Simulation summary

W self-diffusion along the Σ5 (310)[001] symmetric tilt grain boundary in bcc W / DFT-PBEsol (remark: the same calculation in r2SCAN missed its lab check) / energy barrier for tungsten-vacancy migration parallel to [001] 1.59 eV / energy barrier for tungsten-vacancy migration parallel to [1-30] 1.77 eV / W self-interstitial migration energy along [001] 0.14 eV / W self-interstitial migration energy along [1-30] 0.84 eV